LDA gives FeMoSrP2 [I-4m2, no. 119] (spins parallel) a near-Fermi-level density of states (DOS, window half-width ≈ 0.4 eV) of 0.794 states/eV per atom, a near-E_F spin polarization of -20.75 % and a largest on-site spin moment of 1.330 Bohr magnetons.
HSE06 predicts that Pt9Pd2Mn [P4/mmm, no. 123] (remark: doubtful) has a formation energy of -0.25 eV per atom.
PET-OMat-S+D3(BJ) (machine-learned potential) gives tetragonal CHN a volume per atom of 13.9 Å^3/atom.
rVV10 predicts that PtSnZrSe3Te3 [Cm, no. 8] (+0.8% biaxial strain in the (100) plane) has a near-Fermi-level density of states (DOS, window half-width ≈ 0.4 eV) of 0.309 states/eV per atom, a strain-induced change in total energy of 0.972 meV/atom and a mean biaxial stress (tension positive) of 0.733 GPa.
HSE12 predicts that Sn6CuPd [R-3, no. 148] has a calculated E_gap of 0.00 eV.
PBEsol gives InCsSe3 [Cc, no. 9] an electron effective mass m* of 0.61 m_0.
r2SCAN gives NaO2Br [C2/c, no. 15] an electron effective mass m* of 0.73 m_0.
PET-OMAD-S+D3(BJ) (machine-learned potential) gives C4HAs5 [P21/c] a formation energy of 0.54 eV per atom.
PET-OMat-S (machine-learned potential) predicts that Ti4Pb2O9F2 [C2/m, no. 12] (+2% biaxial strain in the (010) plane, other dimensions held) has a strain-induced change in total energy of 6.723 meV/atom and a mean biaxial stress (tension positive) of 3.990 GPa.
r2SCAN0 predicts that CaBAsO5 [P3_121, no. 152] has a calculated E_gap of 6.34 eV.
TM predicts that RhCs3F6 [C2/m, no. 12] has a calculated E_gap of 2.58 eV.
vdW-DF-C09 gives TiCuS3 [P2_1/m, no. 11] (remark: doubtful: it includes the strain energy of another functional's geometry) a formation energy of -0.89 eV per atom.
PBEsol predicts that Rh3Mn2Sb [P-3m1, no. 164] has a volume per atom of 14.6 Å^3/atom.
PBEsol predicts that NiPtIr4 [Pm, no. 6] has a net magnetization of 0.06 μB/atom.
r2SCAN gives TaYN2O [P4mm, no. 99] (at 2.5 GPa) a harmonic mean of the directional hole effective masses of 0.471 m_0.
GFN1-xTB (tight binding) predicts that Ru6Mo [C2/m, no. 12] (-2.4% biaxial strain in the (001) plane) has a volume per atom of 14.4 Å^3/atom.